GGA-PBEsol gives randomly distributed Ag_Al substitutional defects in copper dialuminide (CuAl2) (I4/mcm, no. 140) (Al-site fraction 9%, overall site fraction 6.2/100) a typical Ag–Ag NN distance of 3.68 angstrom, a typical dNN(Ag→Cu) of 2.66 angstrom, a typical dNN(Ag→Al) of 2.65 angstrom, a typical Cu–Cu NN distance of 2.37 angstrom, a typical dNN(Cu→Al) of 2.53 angstrom and a typical Al–Al NN distance of 2.72 angstrom.